formula & symmetry & theory & result & measured \\
\hline
Be$_{2}$N$_{3}$Nb & Cc, monoclinic & DFT-r2SCAN & density 4.39 g/cm³; cohesive energy 5.86 eV/atom & - \\
KO$_{6}$RbTa$_{2}$ & R3m, rhombohedral & DFT-r2SCAN & density 7.45 g/cm³; energy above competing phases 13 meV/atom; cohesive energy 6.33 eV/atom & - \\
BCuS$_{2}$ & Cc, monoclinic & DFT-r2SCAN & density 3.42 g/cm³; energy above competing phases 70 meV/atom; cohesive energy 4.37 eV/atom & - \\
MoO$_{8}$TiW & P2$_{1}$, monoclinic & r²SCAN+rVV10 & density 5.96 g/cm³; energy above competing phases 19 meV/atom; cohesive energy 6.34 eV/atom & - \\
AlAsV$_{6}$ & F4$_{1}$32, cubic & DFT-r2SCAN & density 6.32 g/cm³; energy above competing phases 58 meV/atom; cohesive energy 4.64 eV/atom; states at Fermi level 1.46 per eV per atom & - \\
NbSi$_{2}$Te$_{2}$Ti & P4mm, tetragonal & r²SCAN+rVV10 & density 6.06 g/cm³; energy above competing phases 66 meV/atom; cohesive energy 5.02 eV/atom; states at Fermi level 0.39 per eV per atom & - \\
Cu$_{6}$S$_{9}$Si$_{2}$Ti & Imm2, orthorhombic & r²SCANh & density 4.01 g/cm³ & - \\
Ba$_{3}$Hf$_{2}$O$_{7}$ & I4/mmm, tetragonal & DFT-r2SCAN & density 7.70 g/cm³; energy above competing phases -1 meV/atom; cohesive energy 6.75 eV/atom & - \\
Ga$_{10}$N$_{8}$O & P3m1, trigonal & DFT-r2SCAN & density 5.98 g/cm³; energy above competing phases 141 meV/atom; cohesive energy 4.26 eV/atom; states at Fermi level 0.11 per eV per atom & - \\
HfZr7N8 & Fm-3m & DFT-r2SCAN & density 8.04 g/cm³; energy above competing phases 24 meV/atom; cohesive energy 7.21 eV/atom; states at Fermi level 0.31 per eV per atom & - \\
ordered BeSe$_{0.5}$S$_{0.5}$ & Pmn2$_{1}$, orthorhombic & r²SCAN+rVV10 & density 3.42 g/cm³; energy above competing phases 12 meV/atom; cohesive energy 4.47 eV/atom & - \\
CsTe$_{3}$YZn & Cmcm, orthorhombic & DFT-r2SCAN & density 5.02 g/cm³; energy above competing phases -22 meV/atom; cohesive energy 3.50 eV/atom & density 5.229 g/cm³ (orthorhombic, 153 K, calculated from X-ray cell) \\
MgSb$_{2}$Sn$_{2}$ & Cmc2$_{1}$, orthorhombic & r²SCAN+rVV10 & density 5.89 g/cm³; energy above competing phases 140 meV/atom; cohesive energy 2.90 eV/atom; states at Fermi level 0.21 per eV per atom & - \\
AlGaMgO$_{4}$ & Imma, orthorhombic & DFT-r2SCAN & density 4.55 g/cm³; energy above competing phases 18 meV/atom; cohesive energy 5.61 eV/atom & - \\
B$_{4}$RuW & P$\bar{6}$m2, hexagonal & DFT-r2SCAN & density 9.86 g/cm³; energy above competing phases 43 meV/atom; states at Fermi level 0.32 per eV per atom & - \\
AlCuFe$_{4}$S$_{8}$ & F$\bar{4}$3m, cubic & DFT-r2SCAN & density 3.81 g/cm³; energy above competing phases 87 meV/atom; cohesive energy 4.14 eV/atom; states at Fermi level 0.33 per eV per atom & - \\